{"compound": "N2H4(a) → NH2NH(a) + H(a) on the Mo(110) surface with a preadsorbed oxygen density of 8.0 atoms/nm²", "system": "surface cell area 1.12 nm²", "method": "rev-vdW-DF2", "remark": "this method missed its lab check on clean surfaces' barriers; the barrier may be too high, as the path starts above the reactants' lowest state; any barrier to entering the layer is left out", "saddle-point energy with respect to the gaseous reactant [eV]": -0.76}
{"compound": "the gas-phase reaction GeF(OH)3 → GeF(OH)2 + OH", "method": "PBE0-D3(BJ)", "Ge-O bond length to the leaving ligand in the reactant [angstrom]": 1.740, "cumulative Wiberg-Mayer bond order of the leaving ligand to the remaining fragment": 0.82, "relaxed bond force constant k_relaxed for the bond that dissociates [N/m]": 429, "sum of Bader atomic charges over the leaving ligand in the reactant [e]": -0.61, "electronic dissociation energy to unrelaxed fragments [kJ mol⁻¹]": 441}
{"compound": "O vacancy with one extra N atom near the interface between (001)-oriented bixbyite In2O3 and an amorphous Al2O3 overlayer", "system": "distance from interface 1 into the amorphous Al2O3: 5.2 Å", "method": "HSE06", "remark": "one site in one model", "total spin magnetisation in charge state -1 [μ_B]": 0.00, "N–Al bond length, the shortest bond of the N atom, in charge state -1 [angstrom]": 1.781, "net atomic charge on the N atom from IAO population analysis, charge state -1 [e]": -1.17}
{"compound": "CH2C(O)NC* + O* → CHC(O)NC* + OH* step on the (10-15) surface of Ru", "method": "RPBE//rev-vdW-DF2", "transition-state energy relative to the separately adsorbed reactants [eV]": 1.86}
{"compound": "hydroxylated (-111) surface of monoclinic HfO2 with 2.3 terminal and 2.3 bridging OH groups per nm²", "system": "F atom (bonded to 3 Hf of the surface) of reacted NF3 (split into FN (on O) and 2 × F (on Hf)), surface concentration Γ = 0.76 nm⁻²", "method": "HSE06 ΔSCF on r2SCAN+rVV10 geometries", "remark": "not checked against measurements; other products may be lower", "F 1s XPS chemical shift referenced to the F atom bonded to N in the free NF3 molecule [eV]": -4.25}
{"compound": "hafnon (HfO4Si)", "system": "B incorporated on the Si sublattice (B_Si), charge -1, atom: O with 1 B at 1.51 Å and 2 Hf at 2.11 to 2.19 Å, 1.5 Å from the defect", "method": "r2SCAN", "QTAIM atomic charge of O in the ground state [e]": -1.42, "shift in the QTAIM atomic charge of O from its value in the defect-free crystal [e]": 0.06}
{"compound": "H interstitial in amorphous Ga2O3", "system": "S7 (180-atom structural model)", "method": "HSE06 (relaxed in HSE06)", "remark": "a learned potential made the glass; the activation energy is too high, to judge by measurements", "migration energy for long-range transport measured from the global-minimum site, charge state +1 [eV]": 1.30}
{"compound": "gas-phase reaction ScEt3 → ScHEt2 + C2H4", "method": "r2SCAN-D4//PBE0-D3(BJ)", "remark": "not checked against measurements", "reaction enthalpy ΔHr at T = 298 K [kJ mol⁻¹]": 129.0}